Calculated properties

With rev-vdW-DF2, we obtain for the reaction Rh(CH2CHCH2)(CO)2* → Rh(CO)2* + CH2CHCH2* on Si-terminated MnP-type RhSi(011) (axes b < a < c) precovered with 7.6 CH3 per nm² (1.58 nm² cell) (remark: the saddle has no imaginary mode on a rigid slab; the layer rearranges into a higher form than its reference, and a lower one may exist; the search may have missed a lower arrangement of the layer) a Rh-C bond length in the transition state (breaking bond) of 2.92 angstrom, a q_ads(TS), net Bader charge of -1.55 e and a ZPE correction to E_a,fwd of -0.05 eV.

With rev-vdW-DF2, we obtain for Rh(cyclo[C(CHCH₃)CHCHCHCH])(cod)* → Rh(cod)* + cyclo[C(CHCH₃)CHCHCHCH]* on Rh(211) (cod: 1,5-cyclooctadiene) a Rh-C bond length in the transition state (breaking bond) of 2.92 angstrom, an absolute value of the transition-state imaginary frequency, frozen slab of 54 cm⁻¹, a q_ads(TS), net Bader charge of -0.25 e and a ZPE correction to E_a,fwd of -0.02 eV.

With rev-vdW-DF2, we obtain for Rh(CH₂CHCH₂)(CO)₂* + H* → Rh(CO)₂* + CH₃CHCH₂* on Al/Rh-terminated RhAl(110) with 7.9 H/nm² precoverage (1.01 nm² cell) (remark: the barrier may be too low, as DFT didn't follow the whole path; DFT didn't follow the whole path) a Rh-C bond length in the transition state (breaking bond) of 2.24 angstrom, a C-H bond length in the transition state (forming bond) of 1.81 angstrom, an absolute value of the transition-state imaginary frequency, frozen slab of 637 cm⁻¹, a q_ads(TS), net Bader charge of -1.19 e and a ZPE correction to E_a,fwd of -0.04 eV.